Simulation summary

According to LDA, Y2AlInI8 in P-1 (remark: doubtful: it includes the strain energy of another functional's geometry) has an E_mix (ref. YAlI4 and YInI4, both C2/m) of 2.474 meV per atom.